First-principles data

Task: estimate the r2SCAN on HSE06 geometries result for Li on Al's site next to S on N's site in wurtzite AlN in P63mc (charge 0, spin 1/2, about Cs symmetry, nucleus: N with 4 Al at 1.89 to 1.90 Å, 2.88 Å from the atom with the most spin).
Answer: e²Qq/h (¹⁴N) 0.12 MHz and site spin magnetisation (Voronoi-cell integration) 0.040 electrons